Calculated properties

compound & space group & case & theory & remark & result \\
\hline
Ti3Nb2C2N3 & Imm2, #44 & -1.5% biaxial strain in the (001) plane & r2SCAN & - & density of states within about 0.2 eV of the Fermi energy 0.393 states/eV per atom; strain energy per atom 8.881 meV atom⁻¹; mean biaxial stress (tension positive) -9.095 GPa \\
Mo2Co & Fm-3m & - & LDA (VWN) & - & density of states within about 0.2 eV of the Fermi energy 1.253 states/eV per atom; Fermi velocity averaged over the Fermi surface 3.445 10⁵ m/s \\
Mn2SeTe & P-6m2, #187 & -3.6% uniaxial strain along [0001], other dimensions held & PBEsol & doubtful & density of states within about 0.2 eV of the Fermi energy 0.363 states/eV per atom \\
Ag-Cu-Al compound Ag4Cu3Al & Pmm2, #25 & +3% biaxial strain in the (100) plane & r2SCAN & - & density of states within about 0.2 eV of the Fermi energy 0.314 states/eV per atom; strain energy per atom 12.41 meV atom⁻¹; mean biaxial stress (tension positive) 4.612 GPa \\
GeReS2Se2 & P3m1, #156 & - & LDA & - & density of states within about 0.2 eV of the Fermi energy 0.693 states/eV per atom; spin polarisation near the Fermi level 35.90 %; maximum site-projected spin moment 0.497 Bohr magnetons \\
Fe-Co-Pt compound Fe3Co4Pt & Cmmm, #65 & -1.2% uniaxial strain along [001] & PBEsol & - & density of states within about 0.2 eV of the Fermi energy 0.653 states/eV per atom; spin polarisation near the Fermi level -42.23 %; maximum site-projected spin moment 2.735 Bohr magnetons; strain energy per atom 0.701 meV atom⁻¹; σ (uniaxial, tension positive) -1.172 GPa \\
TaWCo6 & P-6m2 & - & RPBE & - & density of states within about 0.2 eV of the Fermi energy 0.964 states/eV per atom \\
hafnium vanadium aluminum silicide Hf3VAlSi3 & Pm, #6 & +2.4% uniaxial strain along [010] & PBEsol & - & density of states within about 0.2 eV of the Fermi energy 0.343 states/eV per atom; strain energy per atom 4.998 meV atom⁻¹; σ (uniaxial, tension positive) 4.155 GPa \\
zirconium titanium silicide Zr3TiSi4 & Pm, #6 & -2% uniaxial strain along [010] & LDA & - & density of states within about 0.2 eV of the Fermi energy 0.301 states/eV per atom \\
PtPd2NiSi4 & Pm & - & PBE & - & density of states within about 0.2 eV of the Fermi energy 0.301 states/eV per atom \\
niobium vanadium carbide Nb4VC5 & R-3m, #166 & - & PBEsol & - & density of states within about 0.2 eV of the Fermi energy 0.423 states/eV per atom \\
PtNi3GeSi3 & Pm & - & PBEsol & - & density of states within about 0.2 eV of the Fermi energy 0.314 states/eV per atom \\